We ran r2SCAN on Ba2OsO6 (P-3m1) and found that its ρ is 7.243 g/cm3, its mean nearest-neighbour (NN) spacing is 2.075 Å, its a is 5.689 Å, its cell length c is 4.588 Å and its mean nearest-neighbour (NN) distance of barium for a coordination number of 6 is 2.857 Å.

When AgCuIn$_{4}$Sn$_{4}$ (Amm2, #38) is calculated with PBEsol, the ρ is 7.881 g/cm3, the mean nearest-neighbour (NN) spacing is 3.023 Å, the a is 4.629 Å, the b lattice parameter is 4.487 Å, the cell length c is 22.43 Å and the mean nearest-neighbour (NN) distance of silver for a coordination number of 12 is 3.024 Å.

We ran r2SCAN on LaSi2Ge3 (Imm2) and found that its ρ is 5.636 g/cm3, its mean nearest-neighbour (NN) spacing is 2.617 Å, its a is 3.896 Å, its b lattice parameter is 9.943 Å, its cell length c is 6.281 Å and its mean nearest-neighbour (NN) distance of germanium for a coordination number of 3 is 2.612 Å.

When HgSSn (Pmn2$_{1}$, #31) is calculated with PBEsol, the ρ is 7.323 g/cm3, the mean nearest-neighbour (NN) spacing is 2.830 Å, the a is 3.757 Å, the b lattice parameter is 7.469 Å, the cell length c is 5.678 Å and the ⟨d$_{NN}$⟩ (Sn site, 3-fold coordination) is 2.639 Å.

We ran r2SCAN+rVV10 on Pt4TeS3 (Pm) and found that its ρ is 10.29 g/cm3, its mean nearest-neighbour (NN) spacing is 2.352 Å, its a is 6.574 Å, its b lattice parameter is 3.643 Å, its cell length c is 7.141 Å and its β angle of the conventional unit cell is 108.6 degrees.

When Cu$_{2}$HgS$_{2}$Se$_{2}$Si (Fmm2, #42) is calculated with r2SCAN, the ρ is 5.756 g/cm3, the mean nearest-neighbour (NN) spacing is 2.282 Å, the a is 7.919 Å, the b lattice parameter is 7.961 Å, the cell length c is 10.58 Å and the mean nearest-neighbour (NN) distance of sulfur for a coordination number of 4 is 2.346 Å.

We ran r2SCAN on Ga3NP2 (Imm2) and found that its ρ is 4.667 g/cm3, its mean nearest-neighbour (NN) spacing is 2.103 Å, its a is 3.634 Å, its b lattice parameter is 10.95 Å, its cell length c is 5.098 Å and its mean radius of the first coordination shell around the gallium site is 2.026 Å.

We ran r2SCAN on CuPbRhTi (F$\bar{4}$3m, #216) and found that its ρ is 10.88 g/cm3, its mean nearest-neighbour (NN) spacing is 2.754 Å, its a is 6.360 Å and its ⟨d$_{NN}$⟩ (Pb site, 8-fold coordination) is 2.754 Å.

When Cu$_{2}$LuO$_{2}$S$_{2}$Sc (P4mm, #99) is calculated with HSE06, the ρ is 6.449 g/cm3, the mean nearest-neighbour (NN) spacing is 2.247 Å, the a is 3.699 Å, the cell length c is 8.338 Å and the ⟨d$_{NN}$⟩ (S site, 4-fold coordination) is 2.406 Å.

We ran PBEsol on GePb$_{5}$Sn$_{2}$ (Pm, #6) and found that its ρ is 7.513 g/cm3, its mean nearest-neighbour (NN) spacing is 2.810 Å, its a is 8.173 Å, its b lattice parameter is 4.695 Å, its cell length c is 8.219 Å and its β angle of the conventional unit cell is 109.4 degrees.

When N$_{2}$NbTi$_{3}$ (Imm2, #44) is calculated with r2SCAN, the ρ is 5.690 g/cm3, the mean nearest-neighbour (NN) spacing is 2.048 Å, the a is 4.089 Å, the b lattice parameter is 4.296 Å, the cell length c is 8.790 Å and the ⟨d$_{NN}$⟩ (Nb site, 3-fold coordination) is 2.138 Å.

When Si$_{13}$Sn (R3m, #160) is calculated with r2SCAN, the ρ is 2.723 g/cm3, the mean nearest-neighbour (NN) spacing is 2.367 Å, the a is 3.902 Å, the cell length c is 67.13 Å and the ⟨d$_{NN}$⟩ (Sn site, 4-fold coordination) is 2.517 Å.

We ran HSE06 on Ca$_{3}$S$_{4}$Sn (P4/mmm, #123) and found that its ρ is 3.230 g/cm3, its mean nearest-neighbour (NN) spacing is 2.855 Å, its a is 4.052 Å, its cell length c is 11.50 Å and its ⟨d$_{NN}$⟩ (Sn site, 6-fold coordination) is 2.880 Å.

We ran r2SCAN on AsKLi$_{2}$ (R3m, #160) and found that its ρ is 2.098 g/cm3, its mean nearest-neighbour (NN) spacing is 2.697 Å, its a is 4.455 Å, its cell length c is 17.67 Å and its ⟨d$_{NN}$⟩ (As site, 6-fold coordination) is 2.597 Å.

We ran r2SCAN+D3(BJ) on HfS$_{4}$Sn (P$\bar{3}$m1, #164) (2:2 superlattice) and found that its ρ is 5.191 g/cm3, its mean nearest-neighbour (NN) spacing is 2.554 Å, its a is 3.644 Å, its cell length c is 23.67 Å, its mean nearest-neighbour (NN) distance of hafnium for a coordination number of 6 is 2.544 Å and its mean nearest-neighbour (NN) distance of tin for a coordination number of 6 is 2.565 Å.

When PbSi7 (Cmm2) is calculated with r2SCAN, the ρ is 3.587 g/cm3, the mean nearest-neighbour (NN) spacing is 2.393 Å, the a is 3.935 Å, the b lattice parameter is 9.579 Å, the cell length c is 9.918 Å and the ⟨d$_{NN}$⟩ (Pb site, 4-fold coordination) is 2.649 Å.

We ran r2SCAN on HfMgO$_{6}$Y$_{2}$ (R$\bar{3}$, #148) and found that its ρ is 6.321 g/cm3, its mean nearest-neighbour (NN) spacing is 2.106 Å, its a is 5.605 Å, its cell length c is 13.81 Å and its ⟨d$_{NN}$⟩ (Y site, 3-fold coordination) is 2.214 Å.

We ran PBEsol on ordered Sn$_{0.375}$Ge$_{0.625}$ (I$\bar{4}$2m, #121) and found that its ρ is 6.901 g/cm3, its mean nearest-neighbour (NN) spacing is 2.717 Å, its a is 7.583 Å, its mean nearest-neighbour (NN) distance of tin for a coordination number of 6 is 2.892 Å and its mean nearest-neighbour (NN) distance of germanium for a coordination number of 6 is 2.845 Å.

When Li3F2Cl (P-3m1) is calculated with HSE06, the ρ is 2.397 g/cm3, the mean nearest-neighbour (NN) spacing is 2.178 Å, the a is 3.153 Å, the cell length c is 7.584 Å and the ⟨d$_{NN}$⟩ (Li site, 6-fold coordination) is 2.223 Å.

When As$_{8}$MgSi$_{4}$Zn$_{3}$ (P1, #1) is calculated with r2SCAN, the ρ is 4.399 g/cm3, the mean nearest-neighbour (NN) spacing is 2.384 Å, the a is 6.503 Å, the b lattice parameter is 6.778 Å, the cell length c is 7.984 Å and the mean nearest-neighbour (NN) distance of magnesium for a coordination number of 4 is 2.571 Å.

When SrMnRuAs2 (F222) is calculated with PBEsol (remark: not the ground state), the ρ is 6.945 g/cm3, the mean nearest-neighbour (NN) spacing is 2.575 Å, the a is 5.613 Å, the b lattice parameter is 5.622 Å, the cell length c is 11.93 Å and the ⟨d$_{NN}$⟩ (Ru site, 4-fold coordination) is 2.410 Å.

When SrAu2PdGe (Imm2) is calculated with r2SCAN, the ρ is 10.41 g/cm3, the mean nearest-neighbour (NN) spacing is 2.656 Å, the a is 4.253 Å, the b lattice parameter is 4.458 Å, the cell length c is 11.11 Å and the ⟨d$_{NN}$⟩ (Pd site, 4-fold coordination) is 2.661 Å.

We ran r2SCAN on Al$_{4}$BSb$_{5}$ (Cm, #8) and found that its ρ is 4.475 g/cm3, its mean nearest-neighbour (NN) spacing is 2.525 Å, its a is 14.05 Å, its b lattice parameter is 4.222 Å, its cell length c is 10.42 Å and its β angle of the conventional unit cell is 119.1 degrees.

We ran HSE06 on ordered Sn$_{0.5}$Ge$_{0.5}$O$_{2}$ (P2$_{1}$/c, #14) and found that its ρ is 7.275 g/cm3, its mean nearest-neighbour (NN) spacing is 1.909 Å, its a is 4.878 Å, its b lattice parameter is 4.883 Å, its cell length c is 4.901 Å and its β angle of the conventional unit cell is 93.28 degrees.

We ran PBEsol on AlLuMgY (F$\bar{4}$3m, #216) and found that its ρ is 5.625 g/cm3, its mean nearest-neighbour (NN) spacing is 3.115 Å, its a is 7.193 Å and its ⟨d$_{NN}$⟩ (Lu site, 8-fold coordination) is 3.115 Å.

When CaSe$_{2}$Sn (R$\bar{3}$m, #166) is calculated with PBEsol, the ρ is 4.989 g/cm3, the mean nearest-neighbour (NN) spacing is 2.962 Å, the a is 4.189 Å, the cell length c is 20.82 Å and the ⟨d$_{NN}$⟩ (Ca site, 6-fold coordination) is 2.947 Å.

We ran r2SCAN on As$_{2}$B$_{4}$InP$_{3}$ (I$\bar{4}$m2, #119) and found that its ρ is 4.264 g/cm3, its mean nearest-neighbour (NN) spacing is 2.096 Å, its a is 3.197 Å, its cell length c is 30.54 Å and its ⟨d$_{NN}$⟩ (B site, 4-fold coordination) is 1.977 Å.

We ran r2SCAN on CdSe (Fm$\bar{3}$m, #225) (biaxially strained by +2.4% in the (110) plane) and found that its ρ is 6.726 g/cm3, its mean nearest-neighbour (NN) spacing is 2.850 Å, its shortest bond length from Cd to its first coordination sphere is 2.850 Å, its first-shell Cd bond distance (max.) is 2.911 Å and its out-of-plane strain ε$_{⊥}$ for the (110) orientation is -1.921 %. In the lab, unstrained CdSe (cadmoselite, P63mc) shows a density of 5.6738 g/cm³ (X-ray density).

We ran HSE06 on BaSe$_{2}$SrTe$_{2}$Ti (P2$_{1}$, #4) and found that its ρ is 4.701 g/cm3, its mean nearest-neighbour (NN) spacing is 2.683 Å, its a is 7.463 Å, its b lattice parameter is 7.453 Å, its cell length c is 9.272 Å and its β angle of the conventional unit cell is 110.0 degrees.

We ran r2SCAN on AgAuBa$_{2}$O$_{4}$ (C2/m, #12) and found that its ρ is 7.436 g/cm3, its mean nearest-neighbour (NN) spacing is 2.188 Å, its a is 7.365 Å, its b lattice parameter is 10.17 Å, its cell length c is 3.838 Å and its β angle of the conventional unit cell is 90.18 degrees.

We ran r2SCAN on H$_{2}$I$_{4}$NaRb (I222, #23) and found that its ρ is 3.543 g/cm3, its mean nearest-neighbour (NN) spacing is 2.301 Å, its a is 7.318 Å, its b lattice parameter is 8.604 Å, its cell length c is 9.201 Å and its ⟨d$_{NN}$⟩ (Na site, 4-fold coordination) is 3.147 Å.

When Li2CdThTe4 (P2/m) is calculated with r2SCAN, the ρ is 6.133 g/cm3, the mean nearest-neighbour (NN) spacing is 3.008 Å, the a is 7.526 Å, the b lattice parameter is 4.407 Å, the cell length c is 7.536 Å and the β angle of the conventional unit cell is 109.8 degrees.